When the adsorbed CH<sub>3</sub>OH species on the N-terminated (10-11) facet of ε-phase TaN is calculated with rev-vdW-DF2, the ΔZPVE on adsorption is 0.06 eV, the net QTAIM charge on the adsorbate is 0.01 e, the work function change upon adsorption at one adsorbate per 1.12 nm² is -0.71 eV and the wavenumber of the stiffest harmonic adsorbate mode is 3343 cm⁻¹.
We ran r2SCAN ΔSCF on r2SCAN+rVV10 geometries on an F atom (bonded to C; one of 3 alike) of intact adsorbed CF3COOH on bare NiAl(110) (coverage 1.08 per nm²) (remark: not checked against measurements) and found that its F 1s CLS vs. C-bonded F in gas-phase CF<sub>3</sub>COOH (WF of the adsorbate-free surface added) is -2.26 eV, its ΔBE_initial(F 1s) vs. F bonded to C in CF<sub>3</sub>COOH(g), with Φ of the adsorbate-free surface added is -0.19 eV and its electronic relaxation part of the work-function-corrected fluorine 1s XPS shift vs. F attached to C in CF<sub>3</sub>COOH vapour (Φ of the adsorbate-free surface added) is -2.07 eV.
We ran transition-state theory with Eckart tunneling on r2SCAN-D4//ωB97X-D3(BJ) on the gas-phase proton-transfer reaction Al(C<sub>2</sub>H<sub>5</sub>)<sub>3</sub> + CH<sub>3</sub>OH → Al(C<sub>2</sub>H<sub>5</sub>)<sub>2</sub>(CH<sub>3</sub>O) + C<sub>2</sub>H<sub>6</sub> (remark: the same calculation in ωB97M-V missed its lab check on rates; overstated, as the saddle lies below the reactants) and found that its log10(k<sub>∞</sub>/cm³ molecule⁻¹ s⁻¹) at 100 °C is -9.8, its log10(k<sub>∞</sub>/cm³ molecule⁻¹ s⁻¹) at 200 °C is -10.6, its log10(k<sub>∞</sub>/cm³ molecule⁻¹ s⁻¹) at 300 °C is -11.2 and its log10(k<sub>∞</sub>/cm³ molecule⁻¹ s⁻¹) at 400 °C is -11.6.
When wurtzite AlN doped with 33.3% Lu on the cation sites (fully relaxed Al<sub>32</sub>Lu<sub>16</sub>N<sub>48</sub> supercell, one special quasi-random structure) is calculated with DFT-PBEsol, the c-axis longitudinal speed of sound under open-circuit conditions is 6.40 km s⁻¹.
We ran PBE0-D3(BJ)/SMD//B3LYP-D4 on the aqueous cleavage of the Si-N bond of SiH(NH2)2-NHSiH3 (a cluster model of hydrogen-rich nitride or polysilazane) by HF with H3O⁺ (3 further explicit waters, etchant at 1 mol/L, its parts already together, an alternative to the lowest path found, associative path) (remark: this method missed its lab check; ωB97M-V's Si-N barriers are far below those from measured etch rates) and found that its ΔG‡ at 25 °C (maximum rise in G from the reactants or any prior minimum) is 34.7 kJ mol⁻¹.
When TiNF<sub>3</sub>(a) → TiNF<sub>2</sub>(a) + F(a) on TiN(100)-N/Ti is calculated with RPBE//rev-vdW-DF2, the activation energy (E<sub>a</sub>) relative to the adsorbed reactant state is 1.33 eV.
When an isolated V⁰–Os⁰ atom pair (lowest potential curve found, separated-atom asymptote set to zero) is calculated with scalar-relativistic r2SCAN (remark: not checked against measurements), the interaction potential at an internuclear distance of 0.7 Å is 674.9 eV, the interaction potential at an internuclear distance of 0.8 Å is 378.8 eV and the interaction potential at an internuclear distance of 0.9 Å is 217.0 eV.
We ran HSE06 on r2SCAN geometries on an In atom (neighbours O at 2.18, 2.21, 2.24 and 2.36 Å; H at 2.04 Å; nearest metal Zn at 2.98 Å; 2.04 Å from the defect) with the most spin in its sphere at an O vacancy holding one H (charge 0; as H on metal; the missing O was bonded to 1 In and 2 Zn; nearest metals Zn at 1.8 Å, Zn at 2.0 Å, In at 2.1 Å, In at 3.2 Å and Zn at 3.3 Å) in amorphous oxide of In and Zn in the atomic ratio 1:2 (remark: not checked against measurements; a learned potential made the glass; it may ionize in a larger cell; this method's Ga and In couplings were 30 to 70% too small in two measured radicals; the isotropic part lacks core polarization; this form is never the stable one in HSE06) and found that its ¹¹⁵In isotropic hyperfine coupling constant is 2635 MHz, its ¹¹⁵In hyperfine coupling tensor principal component (smallest in magnitude) is 2584 MHz, its middle eigenvalue of the In-115 hyperfine matrix (ordered by magnitude) is 2589 MHz and its ¹¹⁵In hyperfine coupling tensor principal component (largest in magnitude) is 2732 MHz.
We ran PBEsol on r2SCAN geometries on Al vacancy migration in AlTi<sub>2</sub>N in #194 (diffusion of the material's own atoms) (remark: the same calculation in r2SCAN missed its lab check; diffusion in real samples may be far faster) and found that its Q with thermal equilibrium vacancies (relative to bulk Al) is 3.92 eV.
We ran DFT-HSE06 on H interstitial in amorphous In-Zn-O (In:Zn = 1:1) (162-atom cell, configuration 1, Fermi energy at the conduction band edge, ½H<sub>2</sub> reference) (remark: a learned potential made the glass; the activation energy is too high, to judge by measurements) and found that its formation plus migration energy for long-range diffusion, from the lowest-energy site, charge state +1 is -0.03 eV.
We ran r2SCAN-D4//ωB97X-D3(BJ) on the gas-phase dissociative ionization e⁻ + CrCp2 → CrCp⁺ + Cp + 2 e⁻ (remark: not checked against measurements) and found that its thermodynamic energy threshold E<sub>thr</sub> at 0 K is 10.31 eV.
When the interfacial oxygen interstitial in coincidence-matched Al<sub>3</sub>Sc(111)/TiN(111) with the TiN slab terminated by N (one solute per 0.87 nm² of interface, lattice-matched at 1:4 surface cells with a 0° twist, mismatch strain of -3.4% and -3.4% taken up by TiN) is calculated with DFT-PBEsol (remark: the same calculation in r2SCAN missed its lab check; an idealized interface, with no sites tried inside the TiN; the fracture surfaces are metastable; the conductor would break within itself first), the effect of solute on work of separation, per solute atom, Rice-Wang (positive = cohesion-enhancing, negative = embrittling), Al<sub>3</sub>Sc-side fracture surface carrying the solute is -0.71 eV.
When a wurtzite ZnO(10-10) slab with 6.0 hydrogen atoms adsorbed per square nanometer of its initially bare face (surface area of 1.34 nm² per cell) is calculated with HSE06//r2SCAN+rVV10, the vacuum level shift relative to the unmodified surface, referenced to the electrostatic potential deep in the slab is 0.03 eV.
We ran DFT-r2SCAN on planar-constrained hexagonal h-GaN with 16.7% of the cations replaced by Zn and 16.7% by Ti (fully relaxed Ga<sub>32</sub>Zn<sub>8</sub>Ti<sub>8</sub>N<sub>48</sub> supercell, one special quasi-random structure) (remark: not checked against measurements) and found that its lattice parameter a is 3.347 angstrom and its unit-cell dimension along the c axis is 4.642 angstrom.
When the gas-phase ligand exchange Ga(CH3)3 + SiH2I2 → Ga(CH3)2I + SiH2ICH3 is calculated with PBE0-D3(BJ)//ωB97X-D3(BJ) (remark: not checked against measurements), the molar reaction enthalpy Δ<sub>r</sub>H at T = 298 K is -88.6 kJ mol⁻¹.
We ran DLPNO-CCSD(T)/CBS//B3LYP-D4 plus ωB97M-V/SMD solvation on the aqueous cleavage of the Si-Cl bond of SiH2(SiH3)-Cl (a cluster model of silicon after a halogen's etch) by water (3 further explicit waters, in pure water, associative path) (remark: this method missed its lab check) and found that its G(reactant complex) − G(separated reactants) at 25 °C is 23.8 kJ mol⁻¹, its Gibbs free energy of the intermediate (adduct) relative to the separated reactants at 25 °C is 23.7 kJ mol⁻¹, its G<sub>rel</sub> of the second TS (Si–Cl bond rupture with 2 H transfers, 25 °C, isolated reactants = 0) is 35.4 kJ mol⁻¹ and its free energy of the product complex with respect to the isolated reactants at 25 °C is 10.0 kJ mol⁻¹.